| Compound | Space group | System | Theory | Remark | Result |
|---|---|---|---|---|---|
| β1-Cu3Al | Fm-3m | dilute Ge solute | DFT-r2SCAN | it replaces Al; with a chemical potential of -0.61 eV for the replaced atom | heat of solution from its element 0.34 eV |
| orthorhombic dichromium boride | - | dilute Mn impurity | DFT-r2SCAN | it replaces Cr; with a chemical potential of 0.0 eV for the replaced atom | heat of solution from its element -0.05 eV |
| Ta2Si | I4/mcm | dilute As solute | DFT-r2SCAN | it replaces Si; with a chemical potential of -1.64 eV for the replaced atom | heat of solution from its element -0.71 eV |
| NbAs | I41md | dilute Sn solute | DFT-r2SCAN | it replaces As; with a chemical potential of -1.25 eV for the replaced atom | heat of solution from its element 1.16 eV |
| C54 titanium digermanide | - | dilute Hf impurity | DFT-r2SCAN | it replaces Ti; with a chemical potential of -1.33 eV for the replaced atom | heat of solution from its element -1.30 eV |
| hcp hafnium | - | dilute Cu impurity | DFT-r2SCAN | it replaces Hf | heat of solution from its element 0.70 eV; heat of solution at saturation 1.16 eV; change of volume -10.7 Å³ per solute atom |
| Zr6RhTe2 | P-62m, No. 189 | dilute Sn impurity | DFT-r2SCAN | it replaces Te; with a chemical potential of -2.42 eV for the replaced atom | heat of solution from its element -1.95 eV |
| Hf6CO | P-31c, No. 163 | dilute Zn impurity | DFT-r2SCAN | it replaces Hf; with a chemical potential of -0.06 eV for the replaced atom | heat of solution from its element 1.63 eV |
| MgNi3B2 | P6422, No. 181 | dilute Si impurity | DFT-r2SCAN | it replaces B; with a chemical potential of -0.82 eV for the replaced atom | heat of solution from its element -0.23 eV |
| Heusler Co2FeGe | Fm-3m, No. 225 | dilute Ag impurity | DFT-r2SCAN | it replaces Fe; with a chemical potential of -0.61 eV for the replaced atom | heat of solution from its element 1.33 eV |
| tetragonal WSi2 | I4/mmm | dilute Ta solute | DFT-r2SCAN | it replaces W; with a chemical potential of -0.94 eV for the replaced atom | heat of solution from its element -1.10 eV |
| L12 FePt3 | Pm-3m | dilute Al solute | DFT-r2SCAN | it replaces Fe; with a chemical potential of -0.96 eV for the replaced atom | heat of solution from its element -2.63 eV |